Calculated properties

| compound | symmetry | case | theory | remark | result |
|---|---|---|---|---|---|
| Cu_W defect in a free-standing 2H-WSe$_2$ monolayer | - | - | r2SCAN+rVV10 + SOC | such values missed their lab check | transition level above valence band (-1/-2) 1.75 eV; transition level below conduction band (-1/-2) -0.34 eV; transition level relative to the vacuum level (-1/-2) -3.34 eV |
| Cl on O's site in amorphous InGaZnO4 (cooled at 270 K/ps) | - | at an O site originally bonded to Ga at 1.83 Å, Zn at 2.02 Å, In at 2.14 Å, In at 2.21 Å, Fermi level at the conduction band minimum, against ½Cl2 and ½O2 | HSE06 (relaxed in HSE06) | a learned potential made the glass; not checked against measurements; one site in one model | formation energy (charge +1) 2.99 eV |
| monoclinic hafnia | - | interstitial Mg | HSE06 | the carriers may be the host's own; a lower state may be missing; a further charge may be stable; this method missed its lab check | highest stable charge 2 e; lowest stable charge 0.00 e |
| scandium–cesium neutral-atom pair in isolation | - | lowest-lying state found, unrestricted orbitals | scalar-relativistic ωB97M-V | unlike r2SCAN's | net number of unpaired spins (0.35 Å apart) 4; net number of unpaired spins (1 Å apart) 2 |
| phosphorus–barium neutral-atom pair in isolation | - | most stable electronic state found, E = 0 for the dissociated atoms | scalar-relativistic MP2 | not checked against measurements | interaction energy (1.8 Å apart) 5.870 eV; interaction energy (2 Å apart) 1.526 eV; interaction energy (2.2 Å apart) -0.493 eV; interaction energy (2.4 Å apart) -1.276 eV |
| β-Si3N4 | P63/m | Sn on Si's site, in the growth that favours it most, with chemical potentials relative to the elements of 0 eV for Sn and -1.6 eV for Si | r2SCAN with HSE06 band edges | not converged with the cell's size; an unsure finite-size correction; not checked against measurements | formation energy with Fermi level at valence band top (charge -3) 17.78 eV; formation energy with Fermi level at valence band top (charge -4) 23.21 eV |
| the reaction SiH2Cl2* → SiH2Cl* + Cl* on Mo(110) | - | - | RPBE//rev-vdW-DF2 | not checked against measurements | reaction energy (each species adsorbed separately) -0.88 eV |
| clean (0001) surface of ruthenium | - | surface Ru atom (bonded to H and 9 Ru; level with the adsorbate-free surface's top heavy atom; one of 3 alike) beside reacted HBr (split into Br (on Ru) and H (on Ru)), 0.99 nm⁻² coverage | RPBE ΔSCF on r2SCAN+rVV10 geometries | other products may be lower | core-level Ru 3d5/2 binding energy (from the Fermi level, calibrated to one measured line) 279.69 eV; core-level Ru 3d5/2 binding-energy shift (relative to the substrate's own line) -0.30 eV |
| an isolated pair of neutral S and Ba atoms | - | lowest electronic state found, spin-unrestricted | scalar-relativistic MP2 | unlike r2SCAN's | net number of unpaired spins (1.3 Å apart) 0.00 |
| a-SiO$_2$ (normal density, bond-switching model) | - | reaction Si-O + HF → Si-F + H-O of one molecule with one Si-O bond, site selected as typical, Si–O distance 1.63 Å, first shell of 4 O for the attacked Si and 2 Si for the leaving O, Si–O–Si = 130° | r2SCAN+rVV10 | not checked against measurements; the glass is a bond-switching model | energy of the molecule beside the bond before it reacts (relative to the free gas and the empty glass) -0.52 eV |
| one Ir atom on free-standing graphene with a divacancy | - | where it lands | r2SCAN+rVV10 | this method missed its lab check | distance from the sheet's mid-plane 0.75 Å |
| initially bare diamond(100), with symmetric dimers (2×1), after adsorbing 7.9 F per nm² | - | reaction F(g) → F(surface), 1.01 nm² cell | r2SCAN+rVV10 | this method missed its lab check on metals; r2SCAN+rVV10's magnetism here may be an artefact | mean reaction energy (from zero up to this coverage) -4.83 eV |
| the reaction SiH3SiH2* → SiH3* + SiH2* on Co/Si-terminated CoSi2(110) | - | - | harmonic transition-state theory on rev-vdW-DF2 | this method missed its lab check on barriers; a bond is so stretched that an adsorbate may be little more than its pieces; the barrier may be far too high, as the path may not begin at the reactant's lowest pose; an earlier saddle may be higher | log10 of the forward rate constant in s⁻¹ (200 °C) 6.9; log10 of the forward rate constant in s⁻¹ (300 °C) 7.9; log10 of the forward rate constant in s⁻¹ (400 °C) 8.6 |
| H interstitial near the m-ZrO$_2$(001)/a-SiO$_2$ interface | - | 6.3 Å deep in the amorphous SiO$_2$ measured from interface #1, number of bonds: 1 to O for charge +1 e, 1 to Si for charge -1 e | HISS | one site in one model; a metastable level in HSE06; its depth differs with its charge; the same calculation in HSE06 missed its lab check | transition level above valence band of monoclinic ZrO2 (0/-1) 4.12 eV |
| OH on 4H-SiC(0001) terminated by one H atom per surface Si atom | - | coverage 1.02 per nm², reacted: OH2 (with H from the surface, unbound) | rev-vdW-DF2//r2SCAN+rVV10 | not checked against measurements; other products may be lower | reactive adsorption energy from the gas (negative if exothermic) -1.65 eV |
| beryllium-doped TiO$_2$ anatase with interstitial hydrogen (1 Be in place of Ti and 2 H_int in 16 formula units) | - | most favorable arrangement found, P1 symmetry, no external stress | DD-PBE0 on r2SCAN+rVV10 geometries | not checked against measurements | calculated band gap 3.56 eV |
| reaction IrF$_6$* + B* → IrF$_5$* + BF* on the Ir(111) surface | - | - | rev-vdW-DF2 | this method puts whole depositions too far uphill | reaction energy (each species adsorbed separately) -2.87 eV |
| elementary step WOF* + * → WF* + O* on tetragonal WSi$_2$(112) with Si termination | - | - | rev-vdW-DF2 | this method puts whole depositions too far uphill; the surface itself rearranges | reaction energy (each species adsorbed separately) 0.06 eV |
| amorphous indium gallium zinc oxide with an atomic ratio of In:Ga:Zn = 2:1:1 | - | Zn atom (bonded to 4 O; 3.94 Å from the defect) at an O vacancy holding two H (charge 0; as two H on metals; the missing O was bonded to 4 In; nearest metals In at 1.9 Å, In at 2.4 Å, In at 2.6 Å, In at 3.5 Å and In at 3.6 Å) | LAK on r2SCAN geometries | such values missed their lab check; a learned potential made the glass; includes a lasting rearrangement of the glass | quadrupole coupling C_Q of ⁶⁷Zn 19.6 MHz |
| SiH$_2$N(C(CH$_3$)(NCH(CH$_3$)$_2$))(CH(CH$_3$)$_2$)* on Co/Si-terminated CoSi(100) | - | - | rev-vdW-DF2 | this method missed its lab check | formation energy (against CH4(g), NH3(g), SiH4(g) and H2(g)) 4.00 eV |
| gas-phase InO(OH) fragmentation yielding InO and OH | - | - | r2SCAN-D4//ωB97X-D3(BJ) | not checked against measurements | bond dissociation energy at 0 K 3.02 eV |
| cadmium–xenon neutral-atom pair in isolation | - | lowest-lying state found, unrestricted orbitals | scalar-relativistic PBE0 | unlike r2SCAN's | net number of unpaired spins (0.6 Å apart) 4 |
| H-covered Al(111) (3.6 H atoms per nm² on the terrace) | - | etch step *AlH2 + *H → AlH3(g) (the Al is an adatom, and takes H from the terrace), 1.10 nm² slab cell | r2SCAN+rVV10 | the saddle may be that of another motion | Al-H distance at the transition state (a bond that the reaction forms) 2.68 Å; Al-H distance at the transition state (a bond that the reaction breaks, shorter of two) 1.64 Å; Al-H distance at the transition state (a bond that the reaction breaks, longer of two) 3.44 Å; lower bound on the transition state's imaginary frequency 163 cm-1 |
| wurtzite AlN doped with 16.7% B on the cation sites | - | fully relaxed, single Al$_{40}$B$_8$N$_{48}$ SQS, single domain | r2SCAN+rVV10 | - | clamped-ion piezoelectric constant e33 -0.47 C/m²; internal-strain part of the piezoelectric constant e33 1.66 C/m²; clamped-ion elastic constant C33 517 GPa |